PBEsol gives KInBr3 (space group R3, rhombohedral) a harmonic mean of the directional hole effective masses of 0.939 m_0, a shear modulus (VRH average) of 5.39 GPa, a VRH-averaged elastic modulus E of 14.61 GPa, an elastic stiffness coefficient c11 of 26.76 GPa and an elastic stiffness coefficient c12 of 16.32 GPa.

r2SCAN gives SrTiSb2O8 (space group C2/c) (remark: doubtful) a harmonic mean of the directional hole effective masses of 5.345 m_0.

HSE06+D3 gives C4H12CuN2O4 (space group P21/c) (at 0.5 GPa) (remark: doubtful: two programs disagree under rVV10) a harmonic mean of the directional hole effective masses of 4.316 m_0.

r2SCAN predicts that La4Cu4O4SSe3 (space group P4mm, tetragonal) (uniaxial strain ∥ [110]: +1.6%) has a harmonic mean of the directional hole effective masses of 0.724 m_0, a strain energy per atom of 1.871 meV/atom and a uniaxial stress (+ tensile, − compressive) of 2.161 GPa.

r2SCAN predicts that K2InGaTe4 (space group C2) has a harmonic mean of the directional hole effective masses of 0.587 m_0.

r2SCAN+D3(BJ) predicts that B5PAs3Sb (space group R3m, rhombohedral) ((0001)-plane biaxial strain: +1%) has a harmonic mean of the directional hole effective masses of 0.271 m_0.

PBEsol predicts that MgBe3Se4 (space group P-43m) (-1.5% biaxial strain in the (001) plane) has a harmonic mean of the directional hole effective masses of 0.440 m_0, a strain energy per atom of 2.911 meV/atom and a half-trace of the in-plane stress tensor (compression negative) of -1.615 GPa.

r2SCAN predicts that PbNb2O6 (space group Pmma, orthorhombic) has a harmonic mean of the directional hole effective masses of 1.401 m_0 and a median ħω of optical transitions of 5.727 eV.

rVV10 predicts that C7H5Br2NO2 (space group P-1, triclinic) (uniaxial strain ∥ [001]: -2%) has a harmonic mean of the directional hole effective masses of 2.925 m_0, a strain energy per atom of 0.073 meV/atom and a uniaxial stress (+ tensile, − compressive) of -0.078 GPa.

PBEsol+D3(BJ) gives I2Br (space group C2, monoclinic) (remark: doubtful) a harmonic mean of the directional hole effective masses of 0.967 m_0.

LAK gives CSe2 (space group P4_2/mnm, tetragonal) (shear strain of +1.5% between the [110] and [001] directions) (remark: doubtful) a harmonic mean of the directional hole effective masses of 0.935 m_0.

TASK predicts that Sr3Lu2O5Te (space group P4/mmm, tetragonal) has a harmonic mean of the directional hole effective masses of 0.732 m_0.

PBEsol gives UCd2O5 (space group C2/c, monoclinic) ((001)-plane biaxial strain: +3%) (remark: doubtful: two programs disagree under PBEsol) a harmonic mean of the directional hole effective masses of 2.037 m_0.

r2SCAN predicts that Cs2KInCl4 (space group Cm) has a harmonic mean of the directional hole effective masses of 0.737 m_0, a shear modulus (VRH average) of 4.35 GPa, a VRH-averaged elastic modulus E of 11.61 GPa, a νH of 0.335 and a longitudinal sound velocity vl (polycrystalline) of 2.391 km s⁻¹.

LDA predicts that Ga2STe2 (space group C2/m, monoclinic) (shear strain of +2.4% between the [001] and [010] directions) has a harmonic mean of the directional hole effective masses of 0.387 m_0.

rVV10 gives Sn2H2Cl4 (space group P2_1/c, monoclinic) (1 GPa) a harmonic mean of the directional hole effective masses of 1.474 m_0.